According to G0W0@ωB97X-D3(BJ)//ωB97X-D3(BJ), gaseous Si(OH)2(OEt) (name: ethoxodihydroxosilicon) (remark: not checked against measurements) has a negative of the energy of occupied level 7 relative to vacuum, counted from the highest, degenerate levels grouped of 13.3 eV, a negative of the energy of occupied level 8 relative to vacuum, counted from the highest, degenerate levels grouped of 13.7 eV, a negative of the energy of occupied level 9 relative to vacuum, counted from the highest, degenerate levels grouped of 13.8 eV, a negative of the energy of occupied level 10 relative to vacuum, counted from the highest, degenerate levels grouped of 14.0 eV, a negative of the energy of occupied level 11 relative to vacuum, counted from the highest, degenerate levels grouped of 14.7 eV and a negative of the energy of occupied level 12 relative to vacuum, counted from the highest, degenerate levels grouped of 14.7 eV.

According to PBEsol ΔSCF on HSE06 geometries, a Si atom (bonded to 2 H at 1.48 to 1.49 Å, 1 O at 1.64 Å and 1 Ge at 2.38 Å; bonded to the added H; 0.2 Å into the amorphous SiO2 from the Si0.75Ge0.25/SiO2 interface at the channel's lower face) at interstitial H (charge 0; spin moment 1 μB; 1.4 Å into the amorphous SiO2 from the Si0.75Ge0.25/SiO2 interface at the channel's lower face) in a stack of HfO2/SiO2/strained-Si0.75Ge0.25(001) stack (Si in-plane lattice parameter) (remark: atoms' shifts narrowly missed their lab check; one small model of the interface; the alloy is an ordered stand-in; the frozen core made Si's shifts 12% too large in test molecules; includes this model's interface dipole) has a Si 2p core-level shift in the initial-state approximation, relative to the average for atoms inside the Si0.75Ge0.25 in the absence of the defect of 0.25 eV and a final-state contribution to the Si 2p binding-energy shift relative to the mean line inside defect-free Si0.75Ge0.25 of 0.76 eV.

According to r2SCAN meta-GGA, a Ga atom (bonded to 4 O; 3.34 Å from the defect) at interstitial H (charge -1; as a hydroxyl; nearest metals Ga at 2.3 Å, Ga at 2.5 Å, Ga at 2.6 Å, Ga at 2.7 Å and Ga at 2.7 Å) in amorphous In-Ga oxide (In:Ga = 1:5) (remark: not checked against measurements; a learned potential made the glass; metals trap two of the electrons, and in HSE06 such forms are almost never as stable as charge +1; includes a lasting rearrangement of the glass; without the cell's charged background, about 0.2 eV higher per unit of positive charge; with the core hole its sign may differ) has a Ga 1s binding energy shift in the initial-state approximation, relative to the Ga mean in the pristine film of 0.38 eV and an initial-state contribution to the Ga 1s binding energy shift, referenced to the same atom with no defect present of -0.10 eV.

According to PBEsol on HSE06 geometries, the magnesium–zinc complex (MgAl–ZnAl) in 2H-aluminum nitride (charge 0, spin 1, about Cs symmetry, nucleus: Mg with 4 N at 2.00 to 2.06 Å, part of the defect, 2.06 Å from the atom with the most spin) has a ²⁵Mg NQCC of 7.44 MHz and a site spin magnetisation (Voronoi-cell integration) of 0.011 electrons.

At the DFT (PBEsol) level, diffusion of the pair of substitutional P and a vacancy on Ni sites along the Σ9 (221)[1-10] symmetric tilt grain boundary in CsCl-type NiAl (remark: not checked against measurements; a lower path may exist) shows a ΔEm ([1-10]) of 2.12 eV.

According to r2SCAN meta-GGA, Si3Ge (space group P-4m2) in which Mg replaces 6.25% of the Ge atoms (7.5×10²⁰ cm⁻³) (ordered alloy, periodically repeated neutral dopants, lattice constants fixed at the undoped r2SCAN values, no SOC) (remark: not checked against measurements; its carriers are neither clearly free nor bound; the valence band edge is ill-defined) has a calculated mean height above the valence band edge of the impurity band in the forbidden gap of 0.09 eV, a calculated lower edge of the in-gap impurity band relative to the VBM of -0.14 eV, a calculated in-gap impurity band top (VBM = 0) of 0.28 eV, an occupied fraction of the impurity-derived gap states of 26 %, a dopant (Mg) contribution to the in-gap defect band of 4 % and a weight of the in-gap impurity band on the neighbors of Mg of 28 %.

At the HISS level, V_Si near the Al2O3/4H-SiC(0001) interface (3.3 Å into the 4H-SiC from interface 1, the Si face, (0001), of 4H-SiC against Al2O3, at a site bonded to 4 C, Fermi level at the VBM of 4H-SiC, against Si) (remark: one site in one model; not checked against measurements) shows a ΔEf, charge state -1 of 10.00 eV, a ΔEf, charge state -2 of 12.73 eV, a ΔEf, charge state -3 of 15.85 eV and a ΔEf, charge state -4 of 19.61 eV.

At the HSE06 ΔSCF on r2SCAN+rVV10 geometries level, a surface Zn atom (bonded to 3 O, and to N of the adsorbate; 1.1 Å below the adsorbate-free surface's top heavy atom) beside the adsorbed product of the step O-H* + Sn(iPr)(NMe2)3 → O-Sn(iPr)(NMe2)2* + HNMe2 on hydroxylated wurtzite ZnO(0001) (5.6 bridging OH/nm²) (at a coverage of 0.92/nm²) (remark: its lab check passed, but had no case like this; the slab has an unscreened polarization field; the slab's own field lowers the top's lines by roughly 0.2 eV against the substrate's; its calibration, in a metal, may not carry over; the product may have lower forms) shows a Zn 2p3/2 binding energy (referenced to the vacuum level of the adsorbate-free surface, calibrated to one measured line) of 1024.18 eV.

According to HSE06 hybrid DFT, a near-interface Si vacancy in Si3N4/Si(001) (3.8 Å past interface 1 into silicon, position bonded to 4 Si, electron chemical potential at the Si VBM, atomic chemical potential from Si) (remark: one site in one model; includes a wider rearrangement of the stack; not checked against measurements) has a ΔEf, charge state +2 of 2.77 eV.

At the rev-vdW-DF2 on r2SCAN+rVV10 geometries level, the reaction B-O + HBr → B-Br + H-O of one molecule with one B-O bond in borophosphosilicate glass with three B and two P to 14 Si (modelled as Si28B6P4O75) (at one 1.37 Å bond picked for a low transition state, with the attacked B bonded to 3 O, and the leaving O to 1 B and 1 Si at an angle of 118° to the bond) (remark: not checked against measurements; the glass is a bond-switching model) shows an energy of the unreacted molecule adjacent to the bond vs. the isolated molecule and guest-free glass of -0.39 eV.

According to LC-ωPBE-D3(BJ)/SMD//B3LYP-D4, H3PO4 cleavage of the Si-O bond of SiH(CH3)2-OSiH3, a cluster model of a silylated oxide or low-k film, in water (extra explicit H2O: 3, etchant: 1 mol/L, pathway: direct, no adduct) (remark: this method missed its lab check; the change with temperature is unreliable) has a log₁₀(k_TST/s⁻¹) per bond (80 °C, [etchant] = 1 M) of -1.5 and a log₁₀(k_TST/s⁻¹) per bond (160 °C, [etchant] = 1 M) of -0.5.

According to RPBE on r2SCAN geometries, Pt on W's site in amorphous W2C (mean over sites) (remark: not checked against measurements; a learned potential made the glass) has an E_sub (vs. bulk Pt and bulk W) of 0.35 eV.

According to PBEsol on r2SCAN geometries, Rh solute in TaN (tantalum nitride) (P-6m2) (rich limits from the elemental reference phases or the onset of spontaneous vacancy formation, neglecting secondary compound phases) (remark: not checked against measurements) has an equilibrium interstitial diffusion activation energy Q in the Ta-rich limit, measured from its lowest-energy site of 9.74 eV and an equilibrium interstitial diffusion activation energy Q in the N-rich limit, measured from its lowest-energy site of 12.41 eV.

At the RPBE on r2SCAN geometries level, diffusion of interstitial sodium in Ta5N6 (P63/mcm) (remark: not checked against measurements; a lower path may be missing; may be a little too low, as the path may rely on the cell's periodic images) shows a migration energy in the (001) plane of 4.68 eV, an upper bound on the migration barrier for three-dimensional diffusion of 7.99 eV and a solution energy at the highest saddle point, relative to bulk Na of 5.58 eV.

According to RPBE//rev-vdW-DF2, HCHO(ad) → HCO(ad) + H(ad) on Cp/Mo(110) (Cp precoverage 2.3 × 10¹⁴ cm⁻²) (slab area 1.75 × 10⁻¹⁴ cm² per cell) has a transition-state energy relative to the adsorbed reactant of 0.41 eV and an Ea of the reverse step, with the products adsorbed apart as the reference of 0.72 eV.

At the RPBE + defect scattering theory level, P on Si's site near Si on Ti's site in TiSi (titanium monosilicide) (Pnma) (remark: not checked against measurements; only the initial slope, as a whole at.% may add far less) shows an average residual resistivity per at.% over crystal directions, dilute limit of 73.3 μΩ cm per at.%.

According to DFT-LDA, O-substituted wurtzite Al0.75Sc0.25N (anion-site fraction 6.25%) with compensating cation vacancies (cation-site fraction 2.08%) ((0001) film, equibiaxial strain +2%, one SQS realization (Al35Sc12N45O3), lowest unconstrained path found for polarization switching in 48 f.u.) (remark: not checked against measurements) has a barrier height for polarization switching of 55.8 meV per formula unit.

According to HSE06 hybrid DFT, a strontium-for-cadmium substitution (SrCd) in zinc-blende cadmium sulphide (chemical potentials referenced to the elemental phases) (remark: not checked against measurements) has a ΔHf (EF = E_VBM + Eg/2) of -2.18 eV, a stable charge state q at midgap EF of 0.00 e and a formation energy at the VBM for charge state 0 of -2.18 eV.

According to HSE06-D3//r2SCAN+rVV10, ZrCl4 adsorbed on bare amorphous Al2O3 (coverage 0.90 per nm², reacted: split into ZrCl3 (on Al and O) and Cl (on Al), 1 Zr-Cl bond opened) (remark: not checked against measurements; one small patch, and a learned potential made the glass; other products may be lower) has an energy of reactive adsorption from the gas phase, negative for exothermic adsorption of -3.43 eV.

At the PBEsol on HSE06 geometries level, a technetium-for-zirconium substitution (TcZr) in monoclinic zirconium dioxide (charge -1, spin 1, about C1 symmetry, nucleus: Zr with 7 O at 2.05 to 2.27 Å, 3.18 Å from the atom with the most spin) shows a site spin magnetisation (Voronoi-cell integration) of 0.004 electrons.

At the r2SCAN meta-GGA level, Fe solute in CoSi2 (cobalt disilicide) (Fm-3m) (rich limits from the elemental reference phases or the onset of spontaneous vacancy formation, neglecting secondary compound phases) (remark: this method missed its lab check; this route is in doubt) shows a Q (V_Co mechanism, equilibrium, Co-rich, from the most stable site) of 5.62 eV and an equilibrium Ea for Co-vacancy-assisted diffusion from the ground-state site, Si-rich of 3.16 eV.

At the rev-vdW-DF2 level, NO adsorbed on Rh(111) precovered with 9.9 CO per nm² (1.01 nm² cell) shows a minimum adsorbate–surface N–Rh distance of 2.06 Å and an intra-adsorbate N–O bond length of 1.20 Å.

At the r2SCAN+rVV10 level, the reaction Ga-O-H* + SiH3(NiPr2) → Ga-O-SiH3* + HNiPr2 (next cycle's ligand exchange; following O-H* + GaMe3 → O-GaMe2* + CH4 and then O-GaMe2* + H2O → O-GaMe(OH)* + CH4 and then O-GaMe(OH)* + H2O → O-Ga(OH)2* + CH4; the grafted Ga is bonded to one O and one OH of the surface) on α-cristobalite SiO2(101) with 4.9 single silanols per nm² (1.63 nm² cell) (remark: the reference surface relaxed to a lower form; the starting fragment isn't quite the equation's) shows a zero-point correction to the activation barrier (from an intermediate) of -0.03 eV, a ΔZPE‡ relative to the separated reactants of -0.01 eV, a vibrational zero-point contribution to the adsorption energy ΔE_ads in the pre-reaction complex of -0.02 eV and a ZPE contribution to ΔE_rxn (separated products relative to separated reactants) of 0.02 eV.

According to RPBE//r2SCAN+rVV10, the reaction Si(SiH3)4(g) + H* → Si(SiH3)3* + SiH4(g) (exchange with a surface group; the two bonds swap partners) at a surface Si atom on H-covered Si(111) (1.15 nm² cell) (remark: not checked against measurements) has an activation barrier relative to the adsorbed state of 3.40 eV, a transition state energy with respect to the isolated reactants of 3.68 eV, a reverse activation energy, taken as the largest rise from a minimum to a saddle point of 3.02 eV and a maximum uphill energy along the full pathway through desorption, from any state to any later one of 3.68 eV.

According to LAK on r2SCAN geometries, an O atom (bonded to 3 In and 1 Zn; 2.94 Å from the defect) at interstitial H (charge -1; as H on metal; nearest metals Zn at 1.7 Å, Zn at 1.7 Å, Zn at 2.6 Å, Zn at 2.7 Å and Zn at 3.0 Å) in a-InGaZnO (In:Ga:Zn = 2:1:3) (remark: such values missed their lab check; a learned potential made the glass; usually not the lowest form at this charge; includes a lasting rearrangement of the glass) has a ¹⁷O quadrupole coupling C_Q (eQV_zz/h) of -1.55 MHz.

According to r2SCAN+rVV10, the band of the antisymmetric deformation of CH3 bonded to C (mixed with the bend of CH bonded to two C and Ru; 2 modes per cell) at the reacting site after the step Ru(EtCp)2 → C14H17Ru* + H* (Ru(EtCp)2 dissociates at a C-H bond of an ethyl's CH3) on bare Ir(111) surface (computational cell 1.0 nm² in area) (remark: not checked against measurements; the product may have lower forms) has an IR band intensity per simulation cell (electric field along the surface normal) of 0.6 km/mol.

According to r2SCAN meta-GGA, Re on Ti's site in Ti3SiC2 (P63/mmc) (the lowest of the inequivalent sites) has a Re Bader charge of 0.46 e, a magnetic moment on the Re atom of 0 μB, a V_rel of -3.9 Å3, a minimum Re-C distance of 2.10 Å and a minimum Re-Si distance of 2.62 Å.

At the harmonic transition-state theory on r2SCAN+rVV10//rev-vdW-DF2 level, dissociation of adsorbed CH3CNCH3 into CH3NCCH2* and H* on Al-terminated Ni2Al3(10-11) (remark: the same calculation in rev-vdW-DF2 missed its lab check on barriers) shows a log10 of the rate constant of the forward reaction in s⁻¹ at 200 °C of 2.0, a log10 of the rate constant of the forward reaction in s⁻¹ at 300 °C of 3.9, a log10 of the rate constant of the forward reaction in s⁻¹ at 400 °C of 5.3 and a log10(k_rev/s⁻¹) at 300 °C, per site at unit coverages of 1.6.

According to PBEsol + Landauer transport, the Ni-doped (11-21)[1-100] symmetric tilt grain boundary in hcp Ru (substitutional (Ru replaced), solute loading 1.19 atoms per nm²) (remark: the same calculation in r2SCAN missed its lab check on pure metals' clean boundaries; may not be converged) has an impurity-induced excess boundary resistance (resistance × area) of 0.040 fΩ m², a resistance-area product of 0.438 fΩ m², a mean electron reflectivity of 40.6 % and a Landauer–Büttiker conductance per unit area of 0.9271 ×10¹⁵ S/m².

According to HSE06 ΔSCF on r2SCAN geometries, an In atom (with a share of the trapped electrons; neighbours O at 2.15, 2.24 and 2.32 Å; nearest metal Ga at 2.67 Å; 4.01 Å from the defect) at interstitial H (charge -1; as a hydroxyl; nearest metals Ga at 2.4 Å, In at 2.7 Å, Ga at 2.8 Å, Ga at 3.0 Å and Ga at 3.0 Å) in a-InGaZnO (In:Ga:Zn = 3:2:1) (remark: not checked against measurements; a learned potential made the glass; metals trap two of the electrons, and in HSE06 such forms are almost never as stable as charge +1; without the cell's charged background, about 0.2 eV higher per unit of positive charge) has an In 3d core-level shift (CLS) from the mean In binding energy in the pristine film of -0.39 eV.

According to HSE06 on r2SCAN geometries, an O atom (bonded to 3 Ga; 3.08 Å from the defect) at an O vacancy (charge +2; the missing O was bonded to 2 Ga and 1 Zn; nearest metals Zn at 1.8 Å, Ga at 2.1 Å, Ga at 2.6 Å, Zn at 3.0 Å and Ga at 3.3 Å) in amorphous Ga-Zn oxide (Ga:Zn = 2:1) (remark: such values missed their lab check; a learned potential made the glass) has a ¹⁷O quadrupole coupling C_Q (eQV_zz/h) of 6.44 MHz.

According to DD-PBE0 on HSE06 geometries, a manganese-for-germanium substitution (MnGe) in rutile germania (charge 0, spin 3/2, about D2h symmetry, nucleus: O with 3 Ge at 1.88 to 1.91 Å, 3.93 Å from the atom with the most spin, mean of 8 alike) has an isotropic part of the ¹⁷O hyperfine tensor of -0.32 MHz, a ¹⁷O anisotropic HFCC A_aniso (A∥ = A_iso + 2A_aniso) of -0.24 MHz, a ¹⁷O CQ of 8.01 MHz and a site spin magnetisation (Voronoi-cell integration) of 0.001 electrons.